r2SCAN-D4//ωB97X-D3(BJ) predicts that gaseous InMe(SMe) (name: (methanethiolato)(methyl)indium) (remark: not checked against measurements) has a vertical IP of 7.25 eV, an ionization energy (adiabatic) of 6.40 eV, an electron affinity (vertical) of 1.25 eV, an adiabatic electron affinity (EA_a) of 1.75 eV and a first VDE of the corresponding monoanion of 1.95 eV. PBE0-D3(BJ)//ωB97X-D3(BJ) predicts that gaseous Mo(NMe2)2 (name: bis(dimethylamido)molybdenum) (remark: not checked against measurements) has a vertical IP of 6.42 eV, an ionization energy (adiabatic) of 5.78 eV, an electron affinity (vertical) of 0.21 eV, an adiabatic electron affinity (EA_a) of 0.31 eV and a first VDE of the corresponding monoanion of 0.30 eV. ωB97M-V//ωB97X-D3(BJ) predicts that gaseous Ru(CO)2(CNMe) (name: dicarbonyl(methyl isocyanide)ruthenium) (remark: not checked against measurements) has a vertical IP of 6.44 eV, an electron affinity (vertical) of 0.61 eV, an adiabatic electron affinity (EA_a) of 0.98 eV and a first VDE of the corresponding monoanion of 1.72 eV. B2GP-PLYP-D3(BJ)//ωB97X-D3(BJ) predicts that gaseous Me-amd (name: the neutral radical of the N,N'-dimethylacetamidinato ligand) (remark: not checked against measurements) has a vertical IP of 8.93 eV, an adiabatic ionisation potential (AIP) for forming the rearranged cation of 8.09 eV, an electron affinity (vertical) of 1.58 eV and a first VDE of the corresponding monoanion of 1.91 eV. ωB97M-V//ωB97X-D3(BJ) predicts that gaseous Hf(CH2tBu)Cl3 (name: trichloro(neopentyl)hafnium) (remark: not checked against measurements) has a vertical IP of 9.72 eV, an adiabatic ionisation potential (AIP) for forming the rearranged cation of 8.81 eV, an electron affinity (vertical) of 0.28 eV, an adiabatic electron affinity (EA_a) of 0.81 eV and a first VDE of the corresponding monoanion of 1.81 eV. B2GP-PLYP-D3(BJ)//ωB97X-D3(BJ) predicts that gaseous CuF2 (name: copper difluoride) has a vertical IP of 13.35 eV. PBE0-D3(BJ)//ωB97X-D3(BJ) gives gaseous AuMe(CNMe) (name: methyl(methyl isocyanide)gold) (remark: not checked against measurements) a vertical IP of 8.45 eV, an ionization energy (adiabatic) of 8.26 eV, an adiabatic electron affinity (EA_a) of 0.15 eV and a first VDE of the corresponding monoanion of 1.17 eV. B2GP-PLYP-D3(BJ)//ωB97X-D3(BJ) gives gaseous C3H6 (name: propene) a vertical IP of 9.84 eV and an ionization energy (adiabatic) of 9.50 eV. ωB97M-V//ωB97X-D3(BJ) predicts that gaseous MoOS (name: oxosulfidomolybdenum) (remark: not checked against measurements) has a vertical IP of 8.50 eV, an ionization energy (adiabatic) of 8.34 eV, an electron affinity (vertical) of 2.13 eV, an adiabatic electron affinity (EA_a) of 2.42 eV and a first VDE of the corresponding monoanion of 2.64 eV. CCSD(T)//ωB97X-D3(BJ) predicts that gaseous GaCl(OMe) (name: chloro(methoxo)gallium) (remark: not checked against measurements) has a vertical IP of 8.76 eV, an ionization energy (adiabatic) of 7.74 eV, an electron affinity (vertical) of 2.07 eV, an adiabatic electron affinity (EA_a) of 2.71 eV and a first VDE of the corresponding monoanion of 3.37 eV. r2SCAN-D4//ωB97X-D3(BJ) predicts that gaseous AlMe(iPr) (name: isopropyl(methyl)aluminium) (remark: not checked against measurements) has a vertical IP of 6.86 eV, an electron affinity (vertical) of 0.52 eV, an adiabatic electron affinity (EA_a) of 0.82 eV and a first VDE of the corresponding monoanion of 1.03 eV. B2GP-PLYP-D3(BJ)//ωB97X-D3(BJ) predicts that gaseous OsS (name: osmium monosulfide) (remark: not checked against measurements) has a vertical IP of 8.35 eV. B2GP-PLYP-D3(BJ)//ωB97X-D3(BJ) predicts that gaseous AsMe2(iPr) (name: isopropyldimethylarsine) has a vertical IP of 8.37 eV and an ionization energy (adiabatic) of 7.73 eV. r2SCAN-D4//ωB97X-D3(BJ) gives gaseous Cu(OiPr) (name: isopropoxocopper) (remark: not checked against measurements) a vertical IP of 8.13 eV, an ionization energy (adiabatic) of 8.04 eV, an electron affinity (vertical) of 1.17 eV, an adiabatic electron affinity (EA_a) of 1.22 eV and a first VDE of the corresponding monoanion of 1.37 eV. PBE0-D3(BJ)//ωB97X-D3(BJ) gives gaseous AlCl2(OEt) (name: dichloro(ethoxo)aluminium) (remark: not checked against measurements) a vertical IP of 10.59 eV, an ionization energy (adiabatic) of 9.80 eV, an adiabatic electron affinity (EA_a) of 1.02 eV and a first VDE of the corresponding monoanion of 2.41 eV. r2SCAN-D4//ωB97X-D3(BJ) predicts that gaseous TiF2(OH)2 (name: difluorodihydroxotitanium) (remark: not checked against measurements) has a vertical IP of 11.90 eV, an ionization energy (adiabatic) of 11.26 eV, an electron affinity (vertical) of 0.11 eV, an adiabatic electron affinity (EA_a) of 0.54 eV and a first VDE of the corresponding monoanion of 1.35 eV.